| Crystal | Symmetry | Case | Theory | Remark | Result |
|---|---|---|---|---|---|
| Re (rhenium) | #194 | free-standing (0001) slab, 0.89 nm thick,, 4 atomic layers, 300 K, current along [11-20] | RPBE on rescaled r²SCAN geometries | not checked against measurements | ballistic-limit G/W 12.7 G₀/nm; ballistic conductance per unit area 1.09 ×10¹⁵ S/m²; specific ballistic conductance (G/A) divided by its bulk value 0.993; σ/σ_bulk in the constant relaxation time approximation with τ = τ_bulk 1.23 |
| bare Cu(111) | - | Cl atom (bonded to In, and to Cu of the surface; one of 3 alike) of intact adsorbed InCl3, coverage 1.14 per nm² | r²SCAN on r²SCAN+rVV10 geometries | at best metastable, as a reacted form is lower | Cl Bader charge (ground state) -0.58 e; final-state partial charge on Cl from Bader analysis, including the charge of the core hole -0.01 e; adsorbate Bader electron gain in the core-hole state (overstates charge transfer) 0.64 |
| the reaction cyclo[CCHCHCHCH]* → CHCHCHCHC* on Si-terminated Mo5Si3(110) | - | - | harmonic transition-state theory on optB88-vdW//rev-vdW-DF2 | the same calculation in rev-vdW-DF2 missed its lab check on barriers | log10 of the forward rate constant in s⁻¹ at 200 °C 2.1; log10 of the forward rate constant in s⁻¹ at 300 °C 4.0; log10 of the forward rate constant in s⁻¹ at 400 °C 5.3; log10 of the reverse rate constant in s⁻¹ at 300 °C 4.3 |
| rearranged amorphous SiO₂ with F | - | one impact of a neutral 35 eV Ar atom, incident along the normal, aimed at a point 0.1 Å from the highest Si atom, on a line that passes 0.89 Å from F 0.8 Å above the top and 0.10 Å from Si 0.4 Å below the top, slab at 0 K, depths below the host's highest atom, negative above it | r²SCAN molecular dynamics | one trajectory, not a mean; a learned potential made the glass | projectile's kinetic energy 1 fs into the simulation 35.01 eV; projectile's kinetic energy 6 fs into the simulation 34.89 eV; projectile's kinetic energy 11 fs into the simulation 33.38 eV; projectile's kinetic energy 16.4 fs into the simulation 25.14 eV; projectile's kinetic energy 17.5 fs into the simulation 22.54 eV; projectile's kinetic energy 23.9 fs into the simulation 13.66 eV |
| beta-gallium sesquioxide | - | iron at the gallium position neighboring fluorine at the oxygen position, charge 0, spin 2, on the O site with 3 Ga at a mean 1.91 Å and the Ga site with 6 O at a mean 2.00 Å, about C1 symmetry, nucleus: F with 2 Ga at 1.90 to 2.13 Å and 1 Fe at 2.26 Å, part of the defect, 2.26 Å from the atom with the most spin | HSE | in a test radical the isotropic part was over 25% off the all-electron value | ¹⁹F isotropic hfc constant 61.4 MHz; ¹⁹F dipolar hyperfine coupling T (A∥ = A_iso + 2T) 12.6 MHz |
| hydroxylated α-Al₂O₃(0001) surface with 15.3 bridging OH groups per nm² | - | Si atom (in SiH2; bonded to 2 H, and to 2 O of the surface) of the adsorbed product of the step O-H* + O-SiH3* → (O)2SiH2* + H2 (earlier: SiH3(NiPr2) binds at O-H and loses NiPr2 as HNiPr2), coverage 0.73 per nm² | HSE06 ΔSCF on r²SCAN+rVV10 geometries | its lab check passed, but had no case like this; the product may have lower forms | BE(Si 2p3/2) relative to E_vac of the surface prior to adsorption (single-line experimental calibration) 105.52 eV |
| rearranged form of amorphous InGaZnO4 with OH, then modified (added HCl: 3.4 per nm²) | - | recoil ejection of ZnCl from the surface, kick along the outward normal to the group ZnCl as a whole, which has 2 Zn-O bonds to the surface and whose Zn lies 1.08 Å below the highest atom, 1.16 nm² cell at 0 K, one trajectory after a recoil of 5.227 eV, the departing fragment being the kicked atoms with any ligands that hung on them, less any that have broken away | r²SCAN molecular dynamics | may be off, as the trajectory didn't conserve energy well; a learned potential made the glass | sum of the atomic-sphere magnetic moments of the departing fragment at 227.8 fs 0.00 Bohr magnetons |
| clean, 2×1-reconstructed (001) face of silicon | - | gain peak (mostly the P-H stretch of PH2 bonded to Si) in the infrared difference spectrum (after less before, reacting groups only, field normal to the surface, 20 cm-1 line width) of the step PH3(g) → PH2* + H* (at the two atoms of one dimer (bare Si and bare C)), 2.4 nm² cell | r²SCAN+rVV10 | not checked against measurements; the product may have lower forms | gain in integrated IR intensity per cell, taken as that of one line of matching height 3.5 km/mol |
| antipolar Pbca phase of ZrO₂ with 6.25% cation-site Nb and 3.12% anion-site N substitution | - | stress-free, one quasi-random Zr30Nb2O62N2 cell | HSE06 on r²SCAN+rVV10 geometries | not checked against measurements | energy of the highest filled state with respect to the polar Pca2_1 phase's, with the anions as the alignment reference 0.18 eV; lowest unoccupied level relative to that of the polar Pca21 phase, aligned at the anions -0.09 eV |
| AlCl₃ adsorbed on Al/Cu-terminated η2-CuAl (001) (b < c < a axis convention) | - | - | detailed balance with unit sticking on rev-vdW-DF2 | this method missed its lab check on binding energies | log10(k_des/s⁻¹) at 200 °C -6.3; log10(k_des/s⁻¹) at 300 °C -2.4; log10(k_des/s⁻¹) at 400 °C 0.3 |
| In-Ga-Zn oxide (amorphous, 1:4:1 metal atomic ratio) | - | O atom (bonded to 2 In and 2 Ga; 3.28 Å from the defect) at an O vacancy (charge 0; the missing O was bonded to 3 Ga; nearest metals Ga at 1.5 Å, Ga at 1.7 Å, Ga at 2.5 Å, Ga at 3.3 Å and Ga at 3.5 Å) | HSE06 on r²SCAN geometries | such values missed their lab check; a learned potential made the glass | ¹⁷O quadrupole coupling C_Q (eQV_zz/h) 3.28 MHz |
| SiH₃F* → SiH₂F* + H* step on ZrSi₂(021) with Si termination and axes c < a < b | - | - | rev-vdW-DF2 | this method missed its lab check; the barrier may be too low, as DFT didn't follow the whole path | Ea from the adsorbed reactant 0.25 eV; apparent activation energy relative to the gas-phase reactant -0.23 eV |